DFT results

formula & space group & case & theory & remark & result \\
\hline
rutile tin(IV) oxide & - & point defect $\mathrm{Ga_{Sn}}$, lowest-energy configuration for each charge state & hybrid DFT (HSE06) & not checked against measurements & (0/-1) level relative to the valence band maximum 0.68 eV; pressure coefficient of the (0/-1) charge transition level with respect to the valence band edge -5 meV/GPa; pressure coefficient of the (0/-1) transition level relative to the conduction band, as depth below the CBM 60 meV/GPa \\
2H-tungsten(IV) sulfide & P6$_3$/mmc & point defect $\mathrm{La_{W}}$ & hybrid DFT (HSE06) & not converged with the cell's size; less sure for a partly filled d or f shell; a charge may not be stable; not checked against measurements & (-2/-3) level relative to the valence band maximum 1.49 eV; (-2/-3) level's depth below the conduction band minimum 0.10 eV \\
oxygen interstitial defect in amorphous In-Ga-Zn oxide of metal composition In:Ga:Zn = 1:1:4 & - & site that forms a peroxide in charge state 0, with one O bonded to Zn at 2.00 Å and In at 2.23 Å and the other to Zn at 1.97 and 1.98 Å & DFT (r2SCAN) & a learned potential made the glass; not checked against measurements, and a related check on crystals missed; one site in one model; includes a lasting rearrangement of the glass & (0/-2) level relative to the valence band maximum 0.44 eV \\
single interstitial Ru atom in a-Al$_2$SiO$_5$ & - & lowest-energy site per supercell, averaged over supercells & DFT (r2SCAN) & not checked against measurements; a learned potential made the glass & (+3/+2) level relative to the valence band maximum 0.64 eV; (+2/+1) level relative to the valence band maximum 1.70 eV; (+1/0) level relative to the valence band maximum 2.30 eV; (0/-1) level relative to the valence band maximum 3.46 eV \\
B-ditantalum pentoxide & - & point defect $\mathrm{Ir_{Ta}}$ & r²SCAN with HSE06 band edges & spin-orbit coupling matters here, and is left out; less sure for a partly filled d or f shell; the host's gap is unsure & (0/-1) level relative to the valence band maximum 2.32 eV; (0/-1) level's depth below the conduction band minimum 2.42 eV; (-1/-2) level relative to the valence band maximum 2.77 eV; (-1/-2) level's depth below the conduction band minimum 1.98 eV \\
4H-carborundum & - & point defect $\mathrm{Mo_{i}}$ & r²SCAN with HSE06 band edges & a lower state may be missing; less sure for a partly filled d or f shell; an unsure finite-size correction; the host's gap may be too narrow & (+3/+2) level relative to the valence band maximum 0.49 eV; (+3/+2) level's depth below the conduction band minimum 2.65 eV \\
hafnium(IV) silicate & I4$_1$/amd & point defect $\mathrm{Sb_{Si}}$ & G₀W₀@r²SCAN + r²SCAN relaxation energies & a charge may not be stable; the host's gap may be too narrow; not converged with the cell's size; not checked against measurements & (+1/0) level relative to the valence band maximum 4.23 eV; (0/-1) level relative to the valence band maximum 4.24 eV \\
an extra Zn atom in phosphosilicate glass with one P to eight Si & - & mean over cells' lowest sites & DFT (r2SCAN) & not checked against measurements; the glass is a bond-switching model & (+2/+1) level relative to the valence band maximum 2.47 eV; (+1/0) level relative to the valence band maximum 2.50 eV \\
IGZO & R3m & point defect $\mathrm{Na_{Ga}}$ & DD-RSH-CAM & the host's gap may be too wide & (0/-1) level relative to the valence band maximum 1.28 eV; (0/-1) level's depth below the conduction band minimum 3.19 eV; (-1/-2) level relative to the valence band maximum 2.79 eV; (-1/-2) level's depth below the conduction band minimum 1.68 eV \\
monoclinic hafnium(IV) oxide & P2$_1$/c & point defect $\mathrm{Ni_{Hf}}$, spin-polarized, total moment 2 μB at charge state -2 and 1 μB at charge state -3 & HISS & this method missed its lab check & (-2/-3) level relative to the valence band maximum 6.07 eV; (-2/-3) level's depth below the conduction band minimum 0.51 eV \\
ordered In$_{0.125}$Al$_{0.875}$N & Cm & point defect $\mathrm{Ta_{Al}}$, atomically ordered alloy, substitution at the 4b Wyckoff site, 4 neighbouring N atoms, average site–N distance 1.90 Å & DD-RSH-CAM & spin-orbit coupling matters here, and is left out; less sure for a partly filled d or f shell & (+2/+1) level relative to the valence band maximum 3.63 eV; (+2/+1) level's depth below the conduction band minimum 1.59 eV; (+1/0) level relative to the valence band maximum 4.34 eV; (+1/0) level's depth below the conduction band minimum 0.89 eV \\
beta-trisilicon tetranitride & P6$_3$/m & point defect $\mathrm{Rh_{i}}$, spin-polarized, total moment 1 μB at charge state -2 and 0 μB at charge state -3 & HISS & one charge is never the lowest (negative U); the same atoms are lower as another defect; this method missed its lab check & (-2/-3) level relative to the valence band maximum 5.04 eV; (-2/-3) level's depth below the conduction band minimum 1.58 eV \\